| Crystal | Case | Method | Remark | ΔE_seg, most stable site, referenced to the like site in bulk CuAl2 (negative for binding) [eV] |
|---|---|---|---|---|
| θ-CuAl2 (112)[1-10] STGB with interstitial N | 1.21 solute atoms per nm² | DFT (PBEsol) | not checked against measurements; may include another fault beside the boundary; a lower structure may exist; the solute's site lies off the boundary plane | 0.04 |